Simulation summary

Compound, Space group, Case, Functional, Remark, Result
hydroxylated (101) face of α-cristobalite SiO2 with 4.9 OH nm⁻² present as single silanols, -, "band of the skeletal bend at CH bonded to two C and Hf (the lower in wavenumber of 2 such; 2 modes per cell) at the reacting site after the step O-Hf(C5H5)(NMe2)2* → O-HfH(C5H5)(NMe2)* + MeN=CH2 (earlier: HfCp(NMe2)3 binds at O-H and loses NMe2 as HNMe2), 1.6 nm² surface cell", r²SCAN+rVV10, such values missed their lab check in r2SCAN+rVV10; the product may have lower forms, harmonic band position averaged over modes with intensities as weights 628 1/cm; harmonic frequency with H replaced by D 554 1/cm
Ga DB (As_2O back-bonded) near Al2O3/GaAs(001) with Ga termination, -, "in GaAs, 0.5 Å from the lower cation-terminated GaAs(001)/Al2O3 interface (no. 2)", HSE, one site in one model; this method failed its lab check on Si and SiC, "trap energy E_T − E_v in GaAs band-edge reference, vertical transition +1 → 0 1.66 eV; structural relaxation energy after vertical charging, q = +1 to q = 0 0.80 eV; trap energy E_T − E_v in GaAs band-edge reference, vertical transition 0 → +1 0.10 eV; structural relaxation energy after vertical charging, q = 0 to q = +1 0.76 eV; ΔQ (+1/0) 5.4 amu^½ Å"
the gas-phase reaction Hf(NEt2)4 + NH3 → Hf(NH2)(NEt2)3 + HNEt2, -, -, PBE0-D3(BJ), -, modulus of the imaginary harmonic frequency of the transition structure 1256 1/cm; breaking N-H bond length in the transition state 1.282 Å; breaking Hf-N bond length in the transition state 2.288 Å; transition-state N-H bond length (bond being formed) 1.309 Å; transition-state Hf-N bond length (bond being formed) 2.310 Å
gaseous YCl3(OMe2)⁻, -, "doublet, anion of: trichloro(dimethyl ether)yttrium", ωB97X-D3(BJ), -, maximum Cl–Y–O valence angle 172 degrees
TaC (tantalum carbide), Fm-3m, "cobalt diffusing by the vacancy mechanism, on the C sublattice, in a pair with one C vacancy", r²SCAN, -, Bader atomic charge of cobalt in the transition-state configuration -1.11 e; local magnetic moment on Co in the transition state 0.0 Bohr magnetons; saddle-point relaxation volume 10.7 Å³; closest Co-C contact in the saddle-point configuration 1.94 Å; closest Co-Ta contact in the saddle-point configuration 2.31 Å
Cl/Si(001)-(2×1) with ε∥ = +3.0%, -, "reaction Sn (second layer) + Si (top layer) → Sn (top layer) + Si (second layer) (direct exchange between the top two layers; the two bonded atoms swap places directly, with no adatom or vacancy to help), 2.51 nm² supercell", RPBE//r²SCAN+rVV10, not checked against measurements, reaction barrier 3.07 eV; activation energy of the reverse reaction 3.05 eV
the gas-phase insertion SnCl4 + SiCl2 → Sn(SiCl3)Cl3, -, -, CCSD(T)//ωB97X-D3(BJ), "the same calculation in ωB97M-V missed its lab check on activation energies; its basis overbinds saddles with such heavy atoms, so the barrier is probably too low", "Δ‡H at 298 K (singlet PES, referenced to separated reactants) 0.0 kJ mol⁻¹"
the second transition state in the aqueous oxidation of the Si-H bond of Si-H on the dimer of a nine-atom cage cut from Si(100) and capped with H (a cluster model of silicon) by H2O2, -, "3 further explicit waters, etchant at 1 mol/L, multistep oxidation; at this point: H-O forms, Si-H breaks and O-O breaks", B3LYP-D4/C-PCM, -, r(Si–H_leaving) 1.550 Å; imag. freq. (abs. value) 556 1/cm
free-standing (100) slab of polar orthorhombic (Pca21) HfO2 with 6 cation layers, -, "polar along c, each face carrying 1 × 2 Cl in place of 1 O per 25 Å²", HSE06 on r²SCAN+rVV10 geometries, not checked against measurements; the k-mesh can miss a band edge, bulk-referenced electron affinity (average of the two surfaces) 3.24 eV
reaction Rh(acac)(CO)2* → Rh(CO)2* + acac* on Rh(111) precovered with 23.5 B per nm², -, "1.57 nm² cell, acac: acetylacetonate", harmonic transition-state theory on RPBE//rev-vdW-DF2, "the surface itself rearranges; the layer has a lower arrangement that the search missed; the saddle has no imaginary mode on a rigid slab; the search may have missed a lower arrangement of the layer; may be too fast, as any rise to the separated fragments isn't counted", "200 °C forward rate constant, log10(k/s⁻¹) -6.9; 300 °C forward rate constant, log10(k/s⁻¹) -3.4; 400 °C forward rate constant, log10(k/s⁻¹) -1.0"
"hydroxylated (-111) surface of monoclinic ZrO2, with 4.5 bridging OH groups per nm²", -, "MoO2Cl2 adsorbed on a full inhibitor layer of acetic acid (bound by AcOH + OH* → C2H3O2* + H2O; 4.5 per nm²), surface cell area 1.33 nm²", r²SCAN+rVV10, -, "closest approach of the molecule's O to any surface Zr atom 2.34 Å; closest approach of the molecule's Cl to any surface Zr atom 2.65 Å; closest approach of the molecule's Mo to any surface O atom 1.94 Å; z(Mo, precursor) − z(top heavy atom, undisturbed layer) -1.3 Å; Q_Bader(adsorbate) -0.27 e"
atomic carbon adsorbed on Al-terminated RuAl(100), -, -, rev-vdW-DF2, -, "shortest interfacial C–Al bond, adsorbate C to surface Al 2.06 Å; shortest interfacial C–Ru bond, adsorbate C to surface Ru 2.40 Å"
electron-impact ion-pair formation from gas-phase Ir(PF3) giving Ir⁺ + PF3⁻, -, -, PBE0-D3(BJ)//ωB97X-D3(BJ), not checked against measurements; a ground state's spin is unsure, thermochemical threshold E_th(0 K) 11.63 eV
gaseous MnO(OH), -, name: hydroxooxomanganese, ωB97M-V without VV10//ωB97X-D3(BJ), spin-contaminated, net dipole moment 2.15 D
reaction MoOI2(g) + e⁻ → MoOI(g) + I⁻(g), -, -, CCSD(T)//ωB97X-D3(BJ), not checked against measurements; some of this molecule's thresholds have a large triples correction, thermochemical threshold E_th(0 K) 0.15 eV
diamond cubic silicon, -, "substitutional magnesium dopant, spin-polarized, total moment 3 μB at charge state +1 and 2 μB at charge state 0", DD-r²SCAN + one-dimensional multiphonon theory with HSE06 coupling, "the spin is unsure; from an extrapolated curve; such values missed their lab check badly, and real capture can be far faster", "hole trapping cross-section at 300 K, direct multiphonon mechanism, trap charge 0 before capture 2.5e-14 cm²"
BaAg5, P6/mmm, -, RPBE, not checked against measurements, areal ballistic conductance for transport normal to the (0001) plane 0.677 ×10¹⁵ S/m²; areal ballistic conductance for transport normal to the (10-10) plane 0.380 ×10¹⁵ S/m²; areal ballistic conductance for transport normal to the (11-20) plane 0.400 ×10¹⁵ S/m²; areal ballistic conductance for transport normal to the (10-11) plane 0.581 ×10¹⁵ S/m²; average Sharvin conductance per unit area over all plane orientations 0.503 ×10¹⁵ S/m²
gaseous Si(OH)2(OMe), -, name: dihydroxo(methoxo)silicon, ωB97M-V without VV10//ωB97X-D3(BJ), not checked against measurements, static electronic polarizability (α_xx + α_yy + α_zz)/3 8.32 Å³
Nb(OH)2⁺ + OH + 2e⁻ channel in electron ionization of gas-phase Nb(OH)3, -, -, r²SCAN-D4//ωB97X-D3(BJ), not checked against measurements; a ground state's spin is unsure, thermochemical threshold E_th(0 K) 11.56 eV
dissociation of gaseous RhH(PF3)3⁻ into RhH(PF3)2⁻ and PF3, -, -, ωB97M-V//ωB97X-D3(BJ), not checked against measurements, dissociation energy D_0 1.90 eV
InGaZnO4 quenched into the amorphous state at 270 K ps⁻¹, -, "Zn atom (with a share of the trapped electrons; neighbours O at 1.98, 2.17 and 2.20 Å; nearest metal In at 2.58 Å; 1.57 Å from the defect) at an O vacancy holding one H (charge -1; as H on metal; the missing O was bonded to 1 In, 1 Ga and 1 Zn; nearest metals Zn at 1.6 Å, In at 2.0 Å, Ga at 2.5 Å, Zn at 3.1 Å and Zn at 3.5 Å)", r²SCAN, "such values missed their lab check; a learned potential made the glass; it may ionize in a larger cell; metals trap two of the electrons, and in HSE06 such forms are almost never as stable as charge +1; includes a lasting rearrangement of the glass", ⁶⁷Zn C_Q -25.5 MHz; quadrupolar asymmetry parameter η_Q 0.53
wurtzite gallium nitride, -, "lithium on the gallium site next to the lithium interstitial, charge -1, Cs symmetry, local vibrational mode: the 3rd highest of 9 found about its light atoms, mostly of atoms other than the defect's Li and Li, in a phonon gap", r²SCAN, further local modes may be missing, "modal KE fraction (N neighbour, 2.06 Å from defect Li) 0.31; modal KE fraction (N neighbour, 2.07 Å from defect Li) 0.28; modal KE fraction (N neighbour, 1.90 Å from defect Li) 0.13; fraction of the mode's kinetic energy on the defect Li atom that is closer to its nearest N 0.03"
CCCHCHCC/Mo(111) adsorption system, -, -, rev-vdW-DF2, -, "shortest interfacial C–Mo bond, adsorbate C to surface Mo 2.18 Å; length of the longest C-C bond within the adsorbed species 1.46 Å; intra-adsorbate C–H bond length 1.09 Å"
"short-circuited Ag/KNbO3/Ag heterostructure (tetragonal P4mm film, all layers (001)-oriented)", -, "17 cation planes thick, ending in KO, fcc Ag strained to fit the film, abrupt single-domain model", PBEsol on r²SCAN+rVV10 geometries, "the same calculation in HSE06 missed its lab check; sensitive to the k-mesh; carriers spilled into the film in r2SCAN+rVV10, so barriers and fields reflect a pinned band edge, not the interface", Schottky barrier for electrons Φ_Bn (P away from the contact) 1.59 eV; φ_Bn at the interface where P points from the film into the electrode 0.96 eV; Φ_p (P pointing away from the interface) -0.05 eV; Φ_p (P pointing toward the interface) 0.58 eV
the gas-phase reaction Mo(OiPr)4 → Mo(OiPr)3 + OiPr, -, -, ωB97M-V//PBE0-D3(BJ), not checked against measurements; a ground state's spin is unsure, bond dissociation energy at 298 K (as an enthalpy) 322.5 kJ mol⁻¹; Gibbs free energy change of the reaction at 298 K and 1 bar 264 kJ mol⁻¹; Gibbs free energy change of the reaction at 500 K and 1 bar 221 kJ mol⁻¹; Gibbs free energy change of the reaction at 700 K and 1 bar 178 kJ mol⁻¹
2H-molybdenum diselenide, -, lanthanum on the molybdenum site, r²SCAN+rVV10 with HSE06 band edges, the carriers may be the host's own; not converged with the cell's size; less sure for a partly filled d or f shell; this method missed its lab check, acceptor ionization energy (0/-) 0.43 eV; trap depth E_c − E_t (0/-) 0.96 eV
O-deficient monoclinic ZrO2 (P21/c) with 3.12% of O sites vacant and uncompensated, -, "coherent with the polar phase's (001) plane at 0% biaxial strain, in its own energetically preferred orientation, Zr32O62 simulation cell", DFT-LDA, "not checked against measurements; the gap is narrow, which makes responses unsure", "mean strain-clamped static permittivity, electronic plus ionic 20.2; static ε^S_33 in the film frame, long axis along the normal and twofold axis in the plane 16.5; mean optical dielectric constant 6.20; ε_min^S (static, smallest principal value) 16.4; intermediate principal value of the clamped static dielectric tensor 21.5; highest principal static relative permittivity at constant strain 22.8"
"aqueous SiF3-OSi(OH)2F + F⁻ reaction (Si–O cleavage, SiO2 cluster model)", -, "1 M etchant, 3 more waters treated explicitly, associative channel", PBE0-D3(BJ)/SMD//B3LYP-D4, this method missed its lab check; the change with temperature is unreliable, log10 of the per-bond transition state theory rate in s⁻¹ at 80 °C in 1 M etchant 5.3
amorphous Al2O3 film on amorphous InGa3Zn2O8, -, added W atom (bonded to 5 O at 1.78 to 1.94 Å; 2.3 Å into the amorphous InGa3Zn2O8 from the interface) at W on Ga's site with added H (charge +4; 2.8 Å into the amorphous InGa3Zn2O8 from the interface) in a stack, HSE06 ΔSCF, atoms' shifts narrowly missed their lab check; one small model of the interface; includes a wider rearrangement of the stack; a lower structure may be missing, "binding energy (BE) of tungsten 4f7/2 electrons referred to the top of the valence band of amorphous InGa3Zn2O8, calibrated using one measured line 33.70 eV"
a-In-Ga-O (cation ratio In:Ga = 1:5), -, "O atom (bonded to 1 In and 2 Ga at 1.87 to 2.11 Å) (the lower in coupling of 2 such), pristine, quenched model 1", r²SCAN, such values missed their lab check; a learned potential made the glass, ¹⁷O C_Q 4.26 MHz; quadrupolar asymmetry parameter η_Q 0.54
ion-pair production in the gas phase (e + CF3OCHF2 → CF3OCF2⁺ + H⁻ + e), -, parent molecule: difluoromethyl trifluoromethyl ether, B2GP-PLYP-D3(BJ)//ωB97X-D3(BJ), not checked against measurements, thermochemical threshold E_th(0 K) 11.99 eV
an isolated pair of neutral B and Lu atoms, -, "lowest electronic state found, head-on collision, by centre-of-mass energy", scalar-relativistic r²SCAN, not checked against measurements, r_min(E = 1000 eV) 0.410 Å; r_min(E = 3000 eV) 0.2674 Å